## MnHgSeTe (P3m1)
PBEsol results
remark: not the ground state
density of states within about 0.2 eV of the Fermi energy: 0.197 states/eV per atom
average v$_F$: 2.439 10⁵ m/s
spin polarization P close to the Fermi level: -29.92 %
largest single-site spin moment (m$_{max}$): 4.106 μ_B

## monoclinic Si$_2$TiZr(010) (No. 11), 5.6 Å thick film
rVV10 results
density of states within about 0.2 eV of the Fermi energy: 0.537 states/eV per atom

## hexagonal N$_2$NbTa(11$\bar{2}$0) (No. 187), 8.9 Å thick film
PBE results
density of states within about 0.2 eV of the Fermi energy: 0.369 states/eV per atom

## ordered HfS0.5Se0.5Te (Cm)
r2SCAN+rVV10 results
density of states within about 0.2 eV of the Fermi energy: 0.108 states/eV per atom

## D022 titanium trialuminide(100) (No. 139), 11.5 Å thick film
PBE results
density of states within about 0.2 eV of the Fermi energy: 0.641 states/eV per atom

## rhombohedral RhTi(11$\bar{2}$0) (No. 166), 5.9 Å thick film
AM05 results
density of states within about 0.2 eV of the Fermi energy: 1.044 states/eV per atom

## monoclinic HfNbS$_4$ (No. 10), sheet, thickness of 2 layers
PBEsol results
remark: doubtful
density of states within about 0.2 eV of the Fermi energy: 0.406 states/eV per atom

## orthorhombic FeNi(001) (No. 51), 17.2 Å thick film
PBEsol results
density of states within about 0.2 eV of the Fermi energy: 0.827 states/eV per atom
spin polarization P close to the Fermi level: -49.90 %
largest single-site spin moment (m$_{max}$): 2.790 μ_B

## AuInSn$_2$, (110) film, film thickness ~7 Å, plane indexed on the ordered lattice, Pd replacing the outermost In atoms
PBEsol results
remark: doubtful
density of states within about 0.2 eV of the Fermi energy: 0.529 states/eV per atom

## TaNbAsP (Imm2), (010) surface, 8.5 Å film
optB88-vdW results
density of states within about 0.2 eV of the Fermi energy: 0.704 states/eV per atom

## orthorhombic Al$_2$CoNi(110) (No. 25), 6.5 Å thick film
PBE results
density of states within about 0.2 eV of the Fermi energy: 0.994 states/eV per atom

## Hf2CN (P4/mmm), (110) surface, 6.8 Å film
PBE results
density of states within about 0.2 eV of the Fermi energy: 0.234 states/eV per atom

## MnP-type PdSi (Pnma), (010) surface, 6.9 Å film
PBE results
density of states within about 0.2 eV of the Fermi energy: 0.373 states/eV per atom

## orthorhombic Co$_2$Fe$_3$(010) (No. 69), 7.9 Å thick film
PBEsol results
remark: doubtful
density of states within about 0.2 eV of the Fermi energy: 0.834 states/eV per atom
spin polarization P close to the Fermi level: -60.23 %

## trigonal AgInNi (No. 156)
PBEsol results
density of states within about 0.2 eV of the Fermi energy: 0.487 states/eV per atom
shear modulus (VRH average): 24.80 GPa
aggregate Young's modulus Y (VRH): 69.88 GPa
C11: 197.1 GPa
C12: 110.8 GPa
C13: 87.15 GPa

## Ni2AuBi (Fm-3m), (110) surface, 8.9 Å film
PBE results
density of states within about 0.2 eV of the Fermi energy: 0.790 states/eV per atom

## trigonal Al$_2$Cu(10$\bar{1}$0) (No. 164), 9.8 Å thick film
r2SCAN results
remark: doubtful
density of states within about 0.2 eV of the Fermi energy: 0.330 states/eV per atom

## orthorhombic C$_2$TiZr(010) (No. 59), 4.8 Å thick film
PBEsol results
density of states within about 0.2 eV of the Fermi energy: 0.707 states/eV per atom

## trigonal C$_4$MoSi$_3$ (No. 156)
revPBE results
density of states within about 0.2 eV of the Fermi energy: 0.249 states/eV per atom

## orthorhombic TiSi (titanium monosilicide) (No. 65), (100) facet, 5.4 Å thick film
PBEsol results
density of states within about 0.2 eV of the Fermi energy: 0.886 states/eV per atom

## rutile tungsten(IV) oxide(100), 5.0 Å thick film
WC results
density of states within about 0.2 eV of the Fermi energy: 0.519 states/eV per atom

## tetragonal Mo$_4$Ta(110) (No. 87), 14.9 Å thick film
AM05 results
density of states within about 0.2 eV of the Fermi energy: 0.593 states/eV per atom

## MnCo2Au (Pmm2)
PBE results
density of states within about 0.2 eV of the Fermi energy: 0.930 states/eV per atom
average v$_F$: 2.306 10⁵ m/s
spin polarization P close to the Fermi level: -65.56 %
largest single-site spin moment (m$_{max}$): 3.456 μ_B

## Fe2CoNi (P4/mmm)
PBE results
density of states within about 0.2 eV of the Fermi energy: 0.998 states/eV per atom
average v$_F$: 3.101 10⁵ m/s
spin polarization P close to the Fermi level: -61.25 %
largest single-site spin moment (m$_{max}$): 2.600 μ_B

## tetragonal AlV (No. 123)
PBEsol results
density of states within about 0.2 eV of the Fermi energy: 0.730 states/eV per atom
average v$_F$: 3.544 10⁵ m/s

## TiTaSi4 (F222), (110) surface, 6.3 Å film
PBE results
density of states within about 0.2 eV of the Fermi energy: 0.660 states/eV per atom

## trigonal SeTeZr (No. 156)
PBE+D3(BJ) results
density of states within about 0.2 eV of the Fermi energy: 0.259 states/eV per atom
average v$_F$: 4.218 10⁵ m/s

## Ru (elemental ruthenium), (0001) film, thickness ≈ 11 Å, Mo substituted for the outermost Ru
PBE results
density of states within about 0.2 eV of the Fermi energy: 1.160 states/eV per atom

## rock-salt TiN (Fm-3m), (001) surface, 6.3 Å film
PBEsol results
density of states within about 0.2 eV of the Fermi energy: 0.400 states/eV per atom

## orthorhombic CoFe$_3$NiPt(010) (No. 38), 5.6 Å thick film
PBE results
density of states within about 0.2 eV of the Fermi energy: 1.111 states/eV per atom
spin polarization P close to the Fermi level: -69.82 %
largest single-site spin moment (m$_{max}$): 3.040 μ_B

## Ti (titanium), (10-10) film, thickness ≈ 11 Å, Nb substituted for the outermost Ti
PBE results
density of states within about 0.2 eV of the Fermi energy: 1.323 states/eV per atom

## rhombohedral CdGe$_2$SnTe$_2$ (No. 160), sheet, layer number N = 1
LDA results
density of states within about 0.2 eV of the Fermi energy: 0.461 states/eV per atom